First-principles data

Ru(0001), with a quarter layer of O in hcp hollows (2×2), surface Ru atom (bonded to 9 Ru, and to 2 O of the adsorbate; 1.1 Å below the adsorbate-free surface's top heavy atom) beside reacted O2 (split into 2 × O (on Ru)), coverage 0.99 per nm² / RPBE ΔSCF on r²SCAN+rVV10 geometries (remark: other products may be lower) / core-level Ru 3d5/2 binding energy (from the Fermi level, calibrated to one measured line): 280.12 eV / core-level Ru 3d5/2 binding-energy shift (relative to the substrate's own line): 0.12 eV